According to HISS+SOC, a (100)-oriented C₂CaRu₂ surface (I4/mmm) (film thickness 5.7 Å) has a work function of 4.4 eV.

According to DFT (r2SCAN), a (010)-oriented Al₂InIr₂NiTi₃ surface (Amm2) (film thickness 18.7 Å) has a work function of 4.3 eV.

At the DFT-LDA level, a (010) film of Ti2Al (about 9 Å thick, with In for the outermost Al) (remark: doubtful) shows a work function of 4.6 eV.

According to DFT (PBEsol), a (101̄0)-oriented Ga₂RuY₆ surface (P6̄2m) (film thickness 20.0 Å) has a work function of 3.1 eV.

According to DFT-LDA, a (110)-oriented MgRh₂Si surface (Fm3̄m) (film thickness 8.4 Å) has a work function of 4.6 eV.

According to DFT (r2SCAN), a (100) film of CaCu₄Mg₂ (film thickness ~8 Å, plane indexed on the ordered lattice, Ag replacing the outermost Cu atoms) has a work function of 4.1 eV.

According to optB88-vdW, a (100)-oriented Mo₂NbW surface (Immm) (film thickness 6.3 Å) has a work function of 4.0 eV.

According to hybrid DFT (HSE06), the (100) surface of PtNi3Al4 (I4/mmm) (8.2 Å film) has a work function of 4.8 eV.

At the DFT (PBEsol) level, a (010)-oriented surface of Cu₂SnS₃ (dicopper tin trisulfide) (Fdd2) (film thickness 17.1 Å) shows a work function of 4.9 eV.

According to optB88-vdW, the (10-10) surface of Sc3Pt2Ga3 (P-62m) (18.3 Å film) has a work function of 4.0 eV.

According to DFT-LDA, a (100)-oriented CoNiRu surface (I4mm) (film thickness 10.2 Å) has a work function of 4.6 eV.

At the HSEsol level, a (110)-oriented AgAu surface (Pmma) (film thickness 12.2 Å) shows a work function of 4.7 eV.